Calculated properties

Q: What does the study of adsorption in the RPA (on RPBE's orbitals and structures) give for the NiIn2 (112) surface (I4/mmm, no. 139)?
A: The RPA energy of atop CO relative to its most stable non-atop site is -0.08 eV.

Task: estimate the r²SCAN result for MnCo2Ga3 (P4/mmm) (no spin).
Answer: average volume per atom 11.7 Å^3/atom

Task: estimate the r²SCAN result for BaCuSn3 (I4mm, no. 107).
Answer: density 6.87 g/cm3, crystal binding energy relative to isolated atoms 3.56 eV/atom and N(EF) 0.25 per eV per atom

Task: estimate the GGA-PBEsol result for Pb7ZnGa16Te16Se16 (P1).
Answer: B0 29 GPa

Task: estimate the r²SCAN result for CaCuSi2 (P21/m, no. 11).
Answer: E_f -0.43 eV/atom

Task: estimate the HSE06, as a correction to r2SCAN+rVV10 result for the Cd4Te3Se (110) surface (P-43m, no. 215).
Answer: ionization potential from the HSE06 hybrid functional 5.81 eV and HSE06 electron affinity of the most stable surface 4.28 eV

Task: estimate the r2SCAN+rVV10 result for the Tl2Te3 (10-1) surface (C2/c, no. 15).
Answer: valence band maximum below the vacuum level 4.82 eV

Task: estimate the r²SCAN result for MgZrO3 (R-3).
Answer: density 4.68 g/cm3, ΔE vs. competing phases 70 meV per atom and crystal binding energy relative to isolated atoms 6.55 eV/atom